r2SCAN+U predicts that Mg2Mn2Ta2O9 (P-3c1) has a CBM effective mass of 1.70 m0.
r2SCAN+rVV10 gives KH2ICl8 (P-1) a CBM effective mass of 0.80 m0.
r2SCAN+rVV10 gives HgHfCl6 (R-3) a CBM effective mass of 0.81 m0.
r2SCAN+U predicts that SrCr2O4 (P21/m) has a CBM effective mass of 1.10 m0.
r2SCAN gives Ca5PaN5 (C2/m) a CBM effective mass of 0.49 m0.
r2SCAN predicts that Ca5Ga2As6 (Pbam) has a CBM effective mass of 0.32 m0.
r2SCAN gives gadolinium oxyselenide (Gd2O2Se) (P-3m1) a CBM effective mass of 0.90 m0.
r2SCAN+rVV10 predicts that C4H13N3NiO6V2 (P-1) has a CBM effective mass of 15.00 m0.
r2SCAN+rVV10 gives Cs2PbCd2Te4 (C2/m) a CBM effective mass of 0.45 m0.
r2SCAN+U predicts that Li6CrCl8 (I4/mmm) has a CBM effective mass of 3.30 m0.
r2SCAN+rVV10 gives Rb2LiRuBr6 (C2/m) a CBM effective mass of 7.30 m0.
r2SCAN+rVV10 predicts that Bi2O2BrCl (P4mm) has a CBM effective mass of 0.37 m0.
r2SCAN+rVV10 predicts that C24H14O (P21) has a CBM effective mass of 6.30 m0.
r2SCAN+rVV10 predicts that C6H18N16O6 (P-1) has a CBM effective mass of 4.90 m0.
r2SCAN+U gives Sr3LaMnCrO8 (Amm2) a CBM effective mass of 0.71 m0.
r2SCAN+rVV10 gives Rb2GdTbS4 (P-3m1) a CBM effective mass of 0.64 m0.